Calculated properties

| Crystal | System | Theory | Shortest Fe-C distance (center to ligand) [Å] | Longest Fe-C distance (center to ligand) [Å] | Smallest C-Fe-C angle [degrees] | Largest C-Fe-C angle [degrees] | Smallest C-Fe-Cp angle [degrees] | Largest C-Fe-Cp angle [degrees] |
|---|---|---|---|---|---|---|---|---|
| gaseous FeCpEt(CO)2 | name: dicarbonyl(cyclopentadienyl)(ethyl)iron | ωB97X-D3(BJ) | 1.766 | 2.108 | 86 | 95 | 122 | 128 |